At the rev-vdW-DF2 level, the dissociation of adsorbed Si2H6 into adsorbed SiH3SiH2 and H on (CH3)3CN-precovered Mo(110) (2.9 (CH3)3CN per nm²) (A = 1.75 nm²) (remark: this method missed its lab check on clean surfaces' barriers; the saddle is mainly another motion than the bond's breaking) shows an Ea,app (from the gas-phase reactant) of -0.05 eV.
According to r2SCAN+rVV10//rev-vdW-DF2, the reaction Ru(PhEt)(chd)* → Ru(chd)* + PhEt* on Ru(0001) precovered with 10.1 H per nm² (1.59 nm² cell, PhEt: ethylbenzene, chd: 1,3-cyclohexadiene) (remark: the same calculation in rev-vdW-DF2 missed its lab check on clean surfaces' barriers; the search may have missed a lower arrangement of the layer; the path may rise further; any barrier to entering the layer is left out; only an estimate, as no saddle converged) has an Ea,app (from the gas-phase reactant) of -0.54 eV.